{"compound": "perovskite CaTiO3 with 1 In for Ti and 1 interstitial H in 8 formula units", "system": "lowest arrangement found, stress-free, space group P1, pseudocubic axes a ≤ b ≤ c, single domain at 0 K and fixed strain", "method": "PBEsol", "remark": "the same calculation in r2SCAN+rVV10 missed its lab check; the cell is polar, so this may be a frozen ferroelectric's response; r2SCAN+rVV10 overestimates undoped CaTiO3's permittivity", "mean static permittivity": 96.9, "static permittivity along a": 70.8, "static permittivity along b": 175, "static permittivity along c": 45.2}
{"compound": "Cr segregant at the Ti-terminated Rh(111)/TiN(111) coincidence interface", "system": "areal solute density 1/1.00 nm⁻², commensurate 16:13 surface cells, θ = 13.9°, ε(TiN) = -0.4%, -0.4%", "method": "r2SCAN", "remark": "not checked against measurements; an idealized interface, with no sites tried inside the TiN", "segregation energy from a substitutional site in bulk Rh (negative if bound) (most stable site) [eV]": 0.12}
{"compound": "AlP (F-43m) with O on 3.12% of the P sites (7.6×10²⁰ cm⁻³)", "system": "periodic array of neutral dopants, at the undoped r2SCAN lattice, site symmetry 3m, no spin-orbit coupling", "method": "TASK on r2SCAN geometries", "remark": "not checked against measurements; other states lie between the host-like edges", "calculated change in the band gap on doping (between the host-like band edges) [eV]": 0.062}
{"compound": "clean Mo(110) surface", "system": "band of the antisymmetric stretch of H bonded to Mo and Si (mixed with the symmetric stretch of H bonded to Mo and Si; 2 modes per cell) at the reacting site before the step SiH3* → SiH2* + H* (earlier: SiH4 dissociates at its bond to H), cell area 1.1 nm²", "method": "PBEsol", "remark": "such values missed their lab check in r2SCAN+rVV10", "harmonic wavenumber (intensity-weighted mean) [cm-1]": 904}
{"compound": "amorphous 1:1:4 indium-gallium-zinc oxide", "system": "Zn atom (bonded to 5 O; 3.92 Å from the defect) at an O vacancy holding one H (charge +1; as H on metal; the missing O was bonded to 1 Ga and 2 Zn; nearest metals Ga at 1.8 Å, Zn at 2.1 Å, Zn at 2.8 Å, Zn at 3.2 Å and Zn at 3.3 Å)", "method": "LAK on r2SCAN geometries", "remark": "such values missed their lab check; a learned potential made the glass", "quadrupole coupling C_Q of ⁶⁷Zn [MHz]": -28.6}
{"compound": "gallium monoarsenide", "space_group": "F-43m", "system": "ordered alloy with Bi on 1 of 8 As sites, F-43m Ga8As7Bi cell, zero net charge, [111] tensile loading, transverse and shear stresses relaxed", "method": "r2SCAN", "remark": "on a k-mesh that may miss the band edges", "calculated band gap (from the highest filled to the lowest empty level, so zero if the guest adds carriers, at 12.5% tensile strain) [eV]": 0.00, "calculated band gap (from the highest filled to the lowest empty level, so zero if the guest adds carriers, at 15% tensile strain) [eV]": 0.00, "calculated band gap (from the highest filled to the lowest empty level, so zero if the guest adds carriers, at 16.2% tensile strain) [eV]": 0.00, "calculated band gap (from the highest filled to the lowest empty level, so zero if the guest adds carriers, at 17.5% tensile strain) [eV]": 0.00}
{"compound": "cyclo[C(CH3)(SiCl3)CHCHCHCH] on the Si-terminated ZrSi2 (021) facet (axis convention c < a < b)", "method": "rev-vdW-DF2", "remark": "this method missed its lab check", "adsorption energy (negative if bound) [eV]": -1.12, "formation energy (against CH4(g), SiH4(g), HCl(g) and H2(g)) [eV]": 2.91}
{"compound": "Ge-centred dangling bond with Si₂Ge back-bonds near the SiO2/Si0.25Ge0.75(001) interface with Si0.25Ge0.75 at its own relaxed lattice constant", "system": "1.4 Å into the Si0.25Ge0.75 from interface 1, total charge 0, reaction: Ge• + HF → Ge-F + H", "method": "HISS", "remark": "one path at one site in one model; not checked against measurements", "reaction energy from separated reactants to separated products [eV]": 1.29}
{"compound": "bare Ir(111)", "system": "F atom (bonded to Ir of the surface) of reacted SF4 (split into F3S (on Ir) and F (on Ir)), coverage 0.98 per nm²", "method": "r2SCAN ΔSCF on r2SCAN+rVV10 geometries", "remark": "not checked against measurements; other products may be lower", "core-level F 1s binding-energy shift (relative to F bonded to S in gaseous SF4, a mean over 4 such atoms, after adding the adsorbate-free surface's work function) [eV]": -6.69, "initial-state part of the F 1s shift (relative to F bonded to S in gaseous SF4, a mean over 4 such atoms, after adding the adsorbate-free surface's work function) [eV]": -2.67, "final-state (screening) part of the F 1s shift (relative to F bonded to S in gaseous SF4, a mean over 4 such atoms, after adding the adsorbate-free surface's work function) [eV]": -4.02}
{"compound": "β-gallium sesquioxide", "space_group": "C2/m", "system": "C(O)–Li(Ga) center, charge +1, spin 1/2, on the Ga site with 6 O at a mean 2.00 Å and the O site with 4 Ga at a mean 2.01 Å, about Cs symmetry, nucleus: Ga with 4 O at 1.82 to 1.90 Å, 2.94 Å from the atom with the most spin, mean of 2 alike", "method": "DD-PBE0 on HSE06 geometries", "remark": "this charge is never the stable one", "quadrupole coupling eQVzz/h of ⁶⁹Ga [MHz]": 17.0, "net spin on the atom (in its Voronoi cell) [electrons]": 0.016}
{"compound": "amorphous 1:3:6 indium-gallium-zinc oxide", "system": "O atom (bonded to 2 In and 2 Zn; 3.70 Å from the defect) at an O vacancy holding one H (charge -1; as H on metal; the missing O was bonded to 1 In, 1 Ga and 2 Zn; nearest metals Zn at 1.5 Å, Ga at 1.7 Å, Zn at 2.0 Å, In at 2.6 Å and Ga at 3.5 Å)", "method": "r2SCAN", "remark": "such values missed their lab check; a learned potential made the glass; metals trap two of the electrons, and in HSE06 such forms are almost never as stable as charge +1", "quadrupole coupling C_Q of ¹⁷O [MHz]": -2.25, "field-gradient asymmetry η": 0.79}
{"compound": "amorphous indium zinc oxide with an atomic In:Zn ratio of 2:1", "system": "Zn atom (bonded to 5 O; 3.31 Å from the defect) at an O vacancy holding one H (charge -1; as H on metal; the missing O was bonded to 3 In; nearest metals In at 1.7 Å, In at 2.3 Å, In at 2.5 Å, In at 3.0 Å and In at 3.0 Å)", "method": "HSE06 on r2SCAN geometries", "remark": "such values missed their lab check; a learned potential made the glass; the structure isn't a minimum in HSE06; it may ionize in a larger cell; metals trap two of the electrons, and in HSE06 such forms are almost never as stable as charge +1", "quadrupole coupling C_Q of ⁶⁷Zn [MHz]": -19.9}
{"compound": "diffusion of the pair of substitutional Cl and a vacancy on Al sites along the coincidence interface of Al3Sc(111) with Si-terminated 3C-SiC(111)", "system": "4:13 coincidence cell, rotation angle 13.9°, SiC strained by 4.1% and 4.1%", "method": "r2SCAN", "remark": "this method missed its lab check; an idealized interface", "segregation energy from the same defect in bulk Al3Sc (negative if bound) [eV]": -2.28}
{"compound": "clean strained Si(001)-(2×1), ε_∥ = −3.0%", "system": "reaction As (second layer) + Si (top layer) → As (top layer) + Si (second layer) (direct exchange between the top two layers; the two bonded atoms swap places directly, with no adatom or vacancy to help), 2.22 nm² surface cell", "method": "rev-vdW-DF2//r2SCAN+rVV10", "remark": "not checked against measurements; a bare dimer is flat rather than buckled in some state", "activation barrier (largest rise from a minimum to a saddle) [eV]": 0.90, "reverse barrier (largest rise from a minimum to a saddle) [eV]": 1.83}
{"compound": "O interstitial near where HfO2 meets the (0001) face of GaN", "system": "1.0 Å into the amorphous HfO2 from interface 1, the Ga face, (0001), of GaN against HfO2, bonded to 2 Ga + 1 N at charge +2, bonded to 1 Ga + 2 Hf at charge -2, Fermi level at the VBM of GaN, against O2 molecules", "method": "HISS", "remark": "one site in one model; includes a wider rearrangement of the stack; the defect moves or rebonds away from this site; not converged with the cell's size; not checked against measurements", "formation energy (charge -2) [eV]": 3.10}
{"compound": "monoclinic hafnium(IV) oxide", "system": "Sr(Hf)–Ta(Hf) center, charge 0, spin 1/2, about C1 symmetry, nucleus: Hf with 7 O at 2.03 to 2.23 Å, 3.09 Å from the atom with the most spin", "method": "HSE06", "net spin on the atom (in its Voronoi cell) [electrons]": -0.004, "net d spin on the atom (in its PAW sphere) [electrons]": -0.004}
{"compound": "clean Ge(100)-p(2×2) buckled-dimer surface after addition of 1.6 Br atoms per nm²", "system": "recoil ejection of Br from the surface, 1.28 nm² slab at 0 K, outermost Br launched along the outward normal, 1 bond to substrate Ge", "method": "HSE06 on r2SCAN geometries", "remark": "the same calculation in r2SCAN missed its lab check on differences between elements' cohesive energies", "frozen-atom removal energy (to take neutral Br far away with every atom frozen) [eV]": 3.23}
{"compound": "diamond cubic elemental silicon", "space_group": "Fd-3m", "system": "Al(Si)–N(Si) center, N↑ − N↓ equivalent to 0 μB at q = 0 and 1 μB at q = -1", "method": "r2SCAN", "remark": "this method missed its lab check", "transition level above valence band (0/-1) [eV]": 0.73, "transition level below conduction band (0/-1) [eV]": 0.04}
{"compound": "interstitial hydrogen close to the interface between pseudomorphic Al0.5Ga0.5N and GaN(0001)", "system": "0.1 Å into the Al0.5Ga0.5N from interface 2, the N face, (000-1), of GaN against Al0.5Ga0.5N, bonded to 1 Ga + 1 N at charge +1, bonded to 2 Al + 1 Ga at charge -1", "method": "r2SCAN", "remark": "one site in one model; shallow levels aren't counted", "stable charge with the Fermi level at the VBM of GaN [e]": 1, "stable charge with the Fermi level at the CBM of GaN [e]": -1}
{"compound": "indium gallium zinc oxide", "space_group": "P2/m", "system": "O(i)–O(i) center, cation-ordered cell, M = 0 μB at charge 0, M = 1 μB at charge -1, metastable structure in charge state 0", "method": "HISS", "remark": "it has rearranged away from the named sites; one charge is never the lowest (negative U); the pair isn't bound at some charges", "mass-weighted displacement ΔQ between the charge states (0/-1) [amu^½ Å]": 8.16, "largest displacement of an atom between the charge states (0/-1) [Å]": 1.37}
{"compound": "titanium disilicide", "space_group": "Fddd", "system": "free-standing 0.43 nm diameter [001] nanowire, a < b < c setting, 9 atoms per wire unit cell, composition Ti3Si6", "method": "RPBE on rescaled r2SCAN geometries", "remark": "partly reconstructed from the ideal cut", "largest atomic magnetic moment [μB]": 0.72, "lowest atomic magnetic moment (negative if opposed to the largest) [μB]": -0.02, "net sum of the atomic magnetic moments (per 9-atom cell) [μB]": 1.48}
{"compound": "Al2Sc", "space_group": "Fd-3m", "system": "free-standing 1.96 nm thick (111) film, 17 atomic layers, both faces Al-terminated and cut 1.64 Å above the next Sc layer, 300 K, current along [1-21]", "method": "RPBE on rescaled r2SCAN geometries", "remark": "not checked against measurements", "ballistic conductance per width [G₀/nm]": 10.4, "ballistic conductance per cross-sectional area [×10¹⁵ S/m²]": 0.406, "ratio to the bulk's ballistic conductance per area": 0.759, "ratio to the bulk's conductivity (at the same constant relaxation time)": 0.650}
{"compound": "the gas-phase ligand exchange Co(CH2CHCH2)(CO)3 + SiCl4 → CoCl(CO)3 + SiCl3CH2CHCH2", "method": "ωB97X-D3(BJ)", "transition-state entropy at 298 K and 1 bar (relative to the separated reactants, triplet path, step 1 of 2) [J/(mol K)]": -133.4, "zero-point contribution to the transition-state enthalpy (relative to the separated reactants, triplet path, step 1 of 2) [kJ/mol]": -8.4}
{"compound": "Al single adatom on anatase TiO2 (101), no adsorbates", "method": "r2SCAN+rVV10", "remark": "this method missed its lab check on metal adatoms; the adatom is metastable, as it's lower once it enters or rearranges the surface; it lies within the top layers, so is no ordinary adatom; the program warned about an electronic state", "adsorption energy from the free atom (negative if bound) [eV]": -4.545}